First-principles data

formula & symmetry & case & functional & density of electronic states g(E) within roughly 0.2 eV on either side of the Fermi level [states/eV per atom] \\
\hline
Nb-W-Mo compound Nb$_2$WMo$_8$ & C2/m & (001) slab, slab thickness = 20.4 Å & rev-vdW-DF2 & 0.708 \\